Computed values

We ran r2SCAN on O3RaTl in Pm-3m, no. 221 and found that its calculated density is 9.75 g/cm3, its formation energy with respect to competing phases is 113 meV atom⁻¹, its cohesive energy E_c is 3.85 eV/atom and its Fermi-level density of states is 0.30 per eV per atom. When CuAu2TaSe4 in P-42m is calculated with r2SCAN, the calculated density is 7.59 g/cm3, the formation energy with respect to competing phases is 35 meV atom⁻¹ and the cohesive energy E_c is 4.05 eV/atom. We ran r2SCAN on BiSe6W3 in P-6m2, no. 187 and found that its calculated density is 8.61 g/cm3, its formation energy with respect to competing phases is 66 meV atom⁻¹, its cohesive energy E_c is 4.62 eV/atom and its Fermi-level density of states is 0.10 per eV per atom. We ran r2SCAN on CrMnSi4 in F222 and found that its calculated density is 5.25 g/cm3, its formation energy with respect to competing phases is 121 meV atom⁻¹, its cohesive energy E_c is 4.36 eV/atom and its Fermi-level density of states is 0.12 per eV per atom. When Be2PN3 in Cmc21 is calculated with r2SCAN, the calculated density is 3.23 g/cm3, the formation energy with respect to competing phases is -164 meV atom⁻¹ and the cohesive energy E_c is 5.39 eV/atom. When ordered Sc1.5In0.5N in P63/mmc, no. 194 is calculated with r2SCAN, the calculated density is 5.08 g/cm3, the formation energy with respect to competing phases is 6 meV atom⁻¹, the cohesive energy E_c is 5.65 eV/atom and the Fermi-level density of states is 0.34 per eV per atom. We ran r2SCAN on GaCr12N6 in R-3 (no spin) and found that its calculated density is 7.11 g/cm3, its cohesive energy E_c is 4.04 eV/atom and its Fermi-level density of states is 0.857 per eV per atom. When As2S2Sn in R-3m, no. 166 is calculated with r²SCAN+rVV10, the calculated density is 4.61 g/cm3, the formation energy with respect to competing phases is 3 meV atom⁻¹ and the cohesive energy E_c is 3.46 eV/atom. We ran r²SCAN+rVV10 on Li2Sn2Te3 in R-3m, no. 166 and found that its calculated density is 5.33 g/cm3, its formation energy with respect to competing phases is 43 meV atom⁻¹ and its cohesive energy E_c is 3.15 eV/atom. When Be2PdS3 in P42/mmc, no. 131 is calculated with r2SCAN, the calculated density is 3.84 g/cm3, the formation energy with respect to competing phases is 21 meV atom⁻¹ and the cohesive energy E_c is 4.37 eV/atom. We ran r2SCAN on Na2O5Si2 in I41, no. 80 and found that its calculated density is 2.46 g/cm3 and its cohesive energy E_c is 5.55 eV/atom. In the lab, Na2O5Si2 (phase not stated) shows a density of 2.496 g/cm³. We ran r2SCAN on Sr6HoSc(BO3)6 in R-3 and found that its calculated density is 4.52 g/cm3 and its formation energy with respect to competing phases is -8 meV atom⁻¹. When CoGa2GeLi2Mn3Ni3 in Imm2, no. 44 is calculated with r2SCAN, the calculated density is 7.15 g/cm3, the cohesive energy E_c is 3.75 eV/atom and the Fermi-level density of states is 0.344 per eV per atom. We ran r2SCAN on CS2TaTi in Pnma, no. 62 and found that its calculated density is 6.24 g/cm3, its formation energy with respect to competing phases is 67 meV atom⁻¹, its cohesive energy E_c is 6.40 eV/atom and its Fermi-level density of states is 0.25 per eV per atom. When Cu4GdMn in F-43m, no. 216 is calculated with r2SCAN, the calculated density is 8.60 g/cm3, the formation energy with respect to competing phases is 38 meV atom⁻¹, the cohesive energy E_c is 3.93 eV/atom and the Fermi-level density of states is 0.63 per eV per atom. We ran r2SCAN on AlBr2GaSe2 in Pm, no. 6 and found that its calculated density is 3.96 g/cm3, its formation energy with respect to competing phases is 1 meV atom⁻¹ and its cohesive energy E_c is 3.36 eV/atom. We ran r²SCAN+rVV10 on Cd2Cs2Te3 in I4/m, no. 87 and found that its calculated density is 4.50 g/cm3, its formation energy with respect to competing phases is 151 meV atom⁻¹ and its cohesive energy E_c is 2.47 eV/atom. When PbGeS2 in P21/c is calculated with r²SCAN+rVV10, the calculated density is 6.01 g/cm3, the formation energy with respect to competing phases is 30 meV atom⁻¹ and the cohesive energy E_c is 3.81 eV/atom. When Ba2Ge in P-62m is calculated with r2SCAN, the calculated density is 4.97 g/cm3, the formation energy with respect to competing phases is 36 meV atom⁻¹, the cohesive energy E_c is 3.26 eV/atom and the Fermi-level density of states is 0.02 per eV per atom. When TlMoF4 in P21/c is calculated with r2SCAN, the calculated density is 6.17 g/cm3, the formation energy with respect to competing phases is 25 meV atom⁻¹ and the cohesive energy E_c is 4.27 eV/atom. We ran r2SCAN on B6Mg4O12S in I-43m, no. 217 and found that its calculated density is 2.83 g/cm3, its formation energy with respect to competing phases is -10 meV atom⁻¹ and its cohesive energy E_c is 6.20 eV/atom. We ran r2SCAN on KPbSb in Pnma, no. 62 and found that its calculated density is 5.20 g/cm3, its formation energy with respect to competing phases is 37 meV atom⁻¹ and its cohesive energy E_c is 2.47 eV/atom. We ran r²SCAN+rVV10 on GePbTe2 in R3m, no. 160 and found that its calculated density is 7.26 g/cm3, its formation energy with respect to competing phases is 44 meV atom⁻¹ and its cohesive energy E_c is 3.28 eV/atom. We ran r2SCAN on ScBe2B in Cmcm and found that its calculated density is 2.84 g/cm3, its formation energy with respect to competing phases is 141 meV atom⁻¹, its cohesive energy E_c is 4.78 eV/atom and its Fermi-level density of states is 0.30 per eV per atom.